First-principles data

Co<sub>8</sub>N (Fm-3m, #225) by DFT-r2SCAN => net magnetic moment μ 1.49 μB per atom
AuCu3-type LaPd<sub>3</sub> by DFT-r2SCAN => net magnetic moment μ 0.00 μB per atom
Al2IrO6 (Pnnm) by DFT-r2SCAN => net magnetic moment μ 0.00 μB per atom
Mg3BN3 (P63/mmc) by r²SCANh => net magnetic moment μ 0.00 μB per atom
CuC<sub>5</sub>H<sub>6</sub>O<sub>4</sub>·H<sub>2</sub>O (P2<sub>1</sub>/c, #14) by r²SCAN+U+rVV10 (remark: the magnetic order is undecided) => net magnetic moment μ 0.05 μB per atom
2H-SiC (P63mc) by r²SCAN+rVV10 => net magnetic moment μ 0.00 μB per atom
BeAl<sub>2</sub>SiN<sub>4</sub> (Pmn2<sub>1</sub>, #31) by DFT-HSE06 => net magnetic moment μ 0.00 μB per atom
NbAu<sub>8</sub> (I4/mmm, #139) by DFT-r2SCAN => net magnetic moment μ 0.00 μB per atom
Ba2ZnSb2 (Ibam) by HSEsol => net magnetic moment μ 0.00 μB per atom
IrVI<sub>6</sub> (P-31m, #162) by r²SCAN+D4 (remark: the magnetic order is undecided) => net magnetic moment μ 0.00 μB per atom
YFeAl (Imma, #74) by DFT-r2SCAN (remark: the magnetic order is undecided) => net magnetic moment μ 0.00 μB per atom; vs measured: YFeAl (MgZn2 type, P63/mmc): saturation moment per atom 0.033 μB
half-Heusler ScPdBi by SCAN => net magnetic moment μ 0.00 μB per atom
MgFe(CO3)2 (R-3) by DFT-r2SCAN (remark: the magnetic order is undecided) => net magnetic moment μ 0.40 μB per atom
Nb<sub>4</sub>O<sub>5</sub> (P4<sub>2</sub>/nmc, #137) by DFT-r2SCAN => net magnetic moment μ 0.00 μB per atom
Y<sub>3</sub>CS<sub>2</sub> (Immm, #71) by DFT-r2SCAN => net magnetic moment μ 0.00 μB per atom
PbP<sub>2</sub>S<sub>6</sub> (R3, #146) by r²SCAN+rVV10 => net magnetic moment μ 0.00 μB per atom
InCo2Pr (Pmma, No. 51) by DFT-PBEsol (remark: 4f moments left out; the magnetic order is undecided) => net magnetic moment μ 0.54 μB per atom
Mn<sub>3</sub>PaO<sub>6</sub> (P1, #1) by DFT-HSE06 => net magnetic moment μ 0.60 μB per atom
MgRh6Ge3P (P-6m2) by DFT-r2SCAN => net magnetic moment μ 0.00 μB per atom
Sc<sub>6</sub>Ni<sub>2</sub>Rh (Immm, #71) by DFT-r2SCAN => net magnetic moment μ 0.00 μB per atom
ErPdSb (F-43m) by r²SCAN+rVV10 (remark: 4f moments left out) => net magnetic moment μ 0.00 μB per atom
BaSi<sub>6</sub>ON<sub>8</sub> (Imm2, #44) by DFT-r2SCAN => net magnetic moment μ 0.00 μB per atom
Ti<sub>2</sub>In<sub>2</sub>N (P-3m1, #164) by DFT-r2SCAN => net magnetic moment μ 0.00 μB per atom
211 MAX phase Cr<sub>2</sub>AlC by DFT-r2SCAN => net magnetic moment μ 0.00 μB per atom
ScAlCO (P6<sub>3</sub>mc, #186) by DFT-r2SCAN => net magnetic moment μ 0.00 μB per atom
stannite Cu<sub>2</sub>BeSnSe<sub>4</sub> by DFT-r2SCAN => net magnetic moment μ 0.00 μB per atom
CaRh<sub>4</sub>Si<sub>3</sub> (P4/mmm, #123) by DFT-r2SCAN => net magnetic moment μ 0.00 μB per atom
TaNiP (Pnma, #62) by DFT-r2SCAN => net magnetic moment μ 0.00 μB per atom
ThNbC<sub>2</sub> (R-3m, #166) by DFT-r2SCAN => net magnetic moment μ 0.00 μB per atom
Rb<sub>2</sub>HfF<sub>6</sub> (P-3m1, #164) by DFT-r2SCAN => net magnetic moment μ 0.00 μB per atom
Zn<sub>2</sub>SnGeP<sub>4</sub> (I-4, #82) by DFT-r2SCAN => net magnetic moment μ 0.00 μB per atom
P<sub>2</sub>Se<sub>3</sub> (C2/m, #12) by r²SCAN+rVV10 => net magnetic moment μ 0.00 μB per atom